Computed values

* rhombohedral Fe₃Co₂Ir₃ (space group R3̄m, rhombohedral), (415̄0) facet: DFT (r2SCAN) surface energy 2.59 J/m²
* rhombohedral LiMgScTeSe₂ (space group R3m, rhombohedral): DFT (r2SCAN) net magnetic moment 0.00 μB per atom
* scheelite-type NaReO₄: r2SCANh volume 13.7 Å³ per atom
* AlB2-type CaB₂: DFT (r2SCAN) density 2.80 g/cm³, energy above competing phases 181 meV/atom, cohesive energy 5.03 eV/atom, states at Fermi level 0.29 per eV per atom
* tetragonal Ga₂Se₅ (space group I4/m, tetragonal), temperature: 900, bands: hse06, carriers: holes, doping: 19: perturbation theory (r2SCAN) electronic permittivity, as AMSET was given it 9.2
* Hf4Ni3CuSn4 (space group P-43m): DFT (r2SCAN) volume 18.9 Å³ per atom
* tetragonal Be₂Si₃CN₄ (space group I4̄m2, tetragonal), gap: G0W0: r2SCAN with the gap of G0W0@r2SCAN, with independent particles highest principal long-wave refractive index 2.08, energy of the single oscillator that stands for its dispersion 11.3 eV
* Lu3Cu6ScIn2O12 (space group C2/m): hybrid DFT (HSE06) lattice thermal conductivity along a at 300 K by the Boltzmann equation in HSE06 12.37 W/(m K), lattice thermal conductivity along b at 300 K by the Boltzmann equation in HSE06 13.89 W/(m K), lattice thermal conductivity along c at 300 K by the Boltzmann equation in HSE06 18.07 W/(m K), free path beyond which half of the heat is carried at 300 K by the Boltzmann equation in HSE06 171.0 nm, mean lattice thermal conductivity with one isotope of each element at 300 K by the Boltzmann equation in HSE06 14.84 W/(m K), share of the heat-carrying phonons' scattering that is by four-phonon collisions at 300 K by the Boltzmann equation in HSE06 9.0 %